formula	symmetry	system	theory	length of the defect's H-O bond [angstrom]	H...O separation between the hydrogen of the defect and the closest acceptor it points towards [angstrom]	mean Si–O distance (defect Si to 5 O neighbours) [angstrom]
HfO<sub>2</sub>	No. 29	Si–H defect pair (Si<sub>Hf</sub>–H<sub>i</sub>), charge +1, C1 symmetry	RPBE at r²SCAN's lattice	0.992	1.726	1.830